DFT results

(001)-oriented CaV₂O₆ surface [C2/c], 11.1-Å-thick slab / HISS / E_vac − E_CBM 3.70 eV
(112̄0)-oriented ordered Cd₀.₄Hg₀.₆S₀.₄Te₀.₆ surface [R3m], 6.6-Å-thick slab / HISS / E_vac − E_CBM 3.93 eV
PdSe₆I₂, substitutional arsenic impurity at the selenium site (site 2 of 3) in a sheet, 1 out of 24 / HSE12s / E_vac − E_CBM 4.79 eV
(112̄0)-oriented RbScTe₂ surface [R3̄m], 8.5-Å-thick slab / LDA / E_vac − E_CBM 3.08 eV
(001)-oriented ZnTiO₃ surface [P1̄], 10.0-Å-thick slab / optB86b-vdW / E_vac − E_CBM 4.44 eV
(110)-oriented CuAsO₄ surface [I4₁md], 9.0-Å-thick slab / TM / E_vac − E_CBM 7.30 eV
(101̄0)-oriented β2-Na₂ThF₆ surface, 10.4-Å-thick slab / r²SCAN / E_vac − E_CBM 1.11 eV
ordered Mg₀.₂₅Zn₀.₇₅O, (100)-oriented film, thickness ≈ 11 Å, Sn substituted for the outermost Zn / HSE06 / E_vac − E_CBM 2.82 eV
Pb4SnSe4Te [Cm], (010) surface, 6.5 Å film / PBEsol / E_vac − E_CBM 4.06 eV
(100)-oriented Zn₃SSeTe surface [Imm2], 4.0-Å-thick slab / r²SCAN / E_vac − E_CBM 3.08 eV
(110)-oriented AgGaOS surface [P2₁/c], 9.2-Å-thick slab / revTPSS / E_vac − E_CBM 4.15 eV
(112̄0)-oriented Cd₂HgSSe₂ surface [P3m1], 10.6-Å-thick slab / PBEsol / E_vac − E_CBM 4.63 eV
(112̄0)-oriented LiLuTe₂ surface [P3̄m1], 8.4-Å-thick slab / TASK / E_vac − E_CBM 2.84 eV
(101̄0)-oriented Cd₃S₂Se surface [P6₃mc], 10.9-Å-thick slab / r²SCAN / E_vac − E_CBM 4.35 eV
(010)-oriented ordered In₀.₅Al₀.₅Se surface [P1̄], 15.1-Å-thick slab / TM / E_vac − E_CBM 4.05 eV
Ca2H3Br [P-3m1], (11-20) surface, 11.6 Å film / MGGAC / E_vac − E_CBM 0.77 eV
(100)-oriented AgGaS₂ surface [Pmn2₁], 7.8-Å-thick slab / HSE06 / E_vac − E_CBM 3.81 eV
Na₃Ba₃AsSb₂, (101̄0)-oriented film, thickness ≈ 7 Å, indices referred to the ordered cell / HSE06 / E_vac − E_CBM 2.39 eV
(010)-oriented Na₂CrF₄ surface [P2₁/c], 9.4-Å-thick slab / r²SCAN / E_vac − E_CBM 1.05 eV
ReTe₂, neutral tellurium vacancy defect (site 1 of 4) in a sheet, supercell size: 36 atoms / PBEsol (remark: doubtful) / E_vac − E_CBM 4.00 eV
IrAsTe, (010) film, about 12 Å thick, with S for the outermost Te / optB88-vdW / E_vac − E_CBM 4.83 eV
(112̄0)-oriented Ba₂SH₂ surface [P3̄m1], 8.9-Å-thick slab / r²SCAN / E_vac − E_CBM 1.33 eV
(010)-oriented RbSnCl₃ surface [Amm2], 19.0-Å-thick slab / PBEsol (remark: doubtful: the cells may differ in a second way, such as a distortion that only some of them made, so their differences needn't come from the stated change) / E_vac − E_CBM 3.23 eV
gray As, two-dimensional structure, 2L / GAM / E_vac − E_CBM 3.87 eV
Hf₃Se₄Te₂ [C2/m], two-dimensional structure, 2L / r²SCAN / E_vac − E_CBM 4.89 eV
(001)-oriented Pb₂SnS₃ surface [Immm], 18.6-Å-thick slab / TASK / E_vac − E_CBM 2.84 eV
(100)-oriented NaAgIn₂Te₄ surface [I4̄2m], 16.0-Å-thick slab / HSE06 / E_vac − E_CBM 4.36 eV
(100)-oriented CdNiF₄ surface [Cmmm], 10.4-Å-thick slab / HSE06 / E_vac − E_CBM 4.77 eV
CaScAuTe3 [P21/m], (001) surface, 9.6 Å film / HSE06 / E_vac − E_CBM 3.98 eV
HfTeSe₄ [P2/m], two-dimensional structure, layer count 1 / LDA / E_vac − E_CBM 4.85 eV
K2MgSnTe4 [I-42m], (100) surface, 8.6 Å film / PBEsol / E_vac − E_CBM 4.08 eV
TlNO2 [P3121], (10-10) surface, 15.9 Å film / PBEsol / E_vac − E_CBM 3.88 eV